Computed values

Ag2B2SSe3 (C2), Sb substituting for Se (site 1 of 2), 1 in 12 by GGA-PBEsol (remark: doubtful: the moment doesn't fit the electron count, so bands are partly filled on this k-mesh) → net spin moment of the cell 0.888 μB, largest spin moment on one atom 0.200 μB
Zr4N5 (C2/m, No. 12) by HSE06 → density of states within about 0.4 eV of the Fermi level 0.176 states/eV per atom
Cd3BeTe4 (I-42m, No. 121) by r²SCAN → computed band gap 1.65 eV
VCsSe2(001) surface (C2/c, No. 15), 10.6 Å slab by r²SCAN+D3(BJ)-ATM → ionization potential 3.97 eV